Calculated properties

Q: What does SG4 give for CdPbAsP in I212121, No. 24 (1 + 1 superlattice)?
A: The mean atomic volume is 27.8 A^3/atom.

Task: estimate the HSE12s result for InSn in P4/mmm (1 + 1 superlattice).
Answer: calculated Eg 0.00 eV
In the lab, InSn (phase not stated) shows a band gap of 0 eV (a metal, no gap).

Task: estimate the LDA result for Li2Au2Ni in Pmmn, No. 59 (2 + 2 superlattice) (remark: doubtful).
Answer: maximum local spin moment 0.005 μ_B

Q: What does HSE06 give for LiNbRuPb in F-43m, No. 216?
A: The mean atomic volume is 16.0 A^3/atom.

Q: What does r²SCAN give for Cu5Au5Sn2 in P2, No. 3 (1 + 1 superlattice)?
A: The average bond length from Au to its 12 closest atoms is 2.838 Å and the average bond length from Cu to its 12 closest atoms is 2.814 Å.

Q: What does LDA give for MgHfZrPd in P4mm, No. 99?
A: The calculated Eg is 0.00 eV.

Q: What does r2SCAN+SOC give for TaTiSi in P4/mbm, No. 127 (1 + 1 superlattice)?
A: The density of states within about 0.4 eV of the Fermi energy is 0.576 states/eV per atom.

Task: estimate the PET-OMat-S (machine-learned potential) result for LiCuAl2S4 in I-4.
Answer: bulk modulus B0 63 GPa

Task: estimate the PBEsol result for TiGaRuIr in F-43m, No. 216 (1 + 1 superlattice).
Answer: formation energy from the elements -0.79 eV per atom

Task: estimate the SOGGA result for Ge2AsP in Aem2 (2 + 2 superlattice).
Answer: formation energy from the elements -0.01 eV per atom

Task: estimate the SCAN+rVV10 result for LaYRh2In4 in Amm2, No. 38 (1 + 1 superlattice) (remark: doubtful: it includes the strain energy of another functional's geometry).
Answer: formation energy from the elements -0.79 eV per atom

Task: estimate the PBEsol+DMFT result for MnFe2Si in Fm-3m.
Answer: largest screened d-shell local moment in the paramagnetic phase 2.661 μ_B and maximum short-time (τ = 0) d-shell moment 3.007 μ_B